Simulation summary

At the r²SCAN level, YMn2GeSi [I4mm] shows a magnetic moment of 0.00 μB per atom. According to r²SCAN, monoclinic terbium osmium silicide Tb3OsSi3 [#12] has a formation energy of -0.87 eV per atom. At the r2SCAN+rVV10, against HSE06's band edges level, Li at an interstitial site in triclinic Sb8Se9S3 [#2] shows a defect's donor level, below the conduction-band bottom of 0.18 eV, a defect's acceptor level, above the valence-band top of 1.31 eV and a defect's deepest level, from the nearer band edge of 0.18 eV. According to r²SCAN, the (111) face of cubic perovskite Rh3ScB has a work function of 4.81 eV.